First-principles data

cubic ReO3 [Pm-3m] / DFT (r2SCAN) / lattice constant a: 3.765 Å [measured: a = 3.734 Å (simple cubic)]
monoclinic ordered LiGa0.5Al0.5O2 [C2/m], neutral Al vacancy (VAl), 32-atom supercell / DFT (r2SCAN) / total magnetization of the cell: 3 μB / largest single-site spin moment (m_max): 0.395 μB
monoclinic AuAg3Cu8Sn4 [Cm], Pt dopant on an Ag site (PtAg) (next to 1 Ag, 7 Cu and 4 Sn), sublattice concentration 1/6 / DFT (PBE) / ΔE_sub: -0.9 eV
α-CdSO4 [Pmn21], (100) surface, 6.6 Å film / HSE06@PBE / calculated direct band gap: 4.939 eV